Simulation summary

At the r²SCAN level, Mg4RhBi (C2/c) shows an imaginary dielectric function ε_2 (interband only) at 0.5 eV of 32, an imaginary dielectric function ε_2 (interband only) at 0.75 eV of 30, an imaginary dielectric function ε_2 (interband only) at 1 eV of 19, an imaginary dielectric function ε_2 (interband only) at 1.25 eV of 15, an imaginary dielectric function ε_2 (interband only) at 1.5 eV of 19 and an imaginary dielectric function ε_2 (interband only) at 2 eV of 19.

According to r²SCAN, AlZnGd (P6_3/mmc) has an imaginary dielectric function ε_2 (interband only) at 0.5 eV of 9.5, an imaginary dielectric function ε_2 (interband only) at 0.75 eV of 15, an imaginary dielectric function ε_2 (interband only) at 1 eV of 22, an imaginary dielectric function ε_2 (interband only) at 1.25 eV of 23, an imaginary dielectric function ε_2 (interband only) at 1.5 eV of 21 and an imaginary dielectric function ε_2 (interband only) at 2 eV of 15.

According to r²SCAN, Co2LaC2 (I4/mmm) has an imaginary dielectric function ε_2 (interband only) at 0.5 eV of 26, an imaginary dielectric function ε_2 (interband only) at 0.75 eV of 29, an imaginary dielectric function ε_2 (interband only) at 1 eV of 26, an imaginary dielectric function ε_2 (interband only) at 1.25 eV of 19, an imaginary dielectric function ε_2 (interband only) at 1.5 eV of 19 and an imaginary dielectric function ε_2 (interband only) at 2 eV of 18.

According to r²SCAN, InPdIrHf (F-43m) has an imaginary dielectric function ε_2 (interband only) at 3 eV of 13 and an imaginary dielectric function ε_2 (interband only) at 5 eV of 15.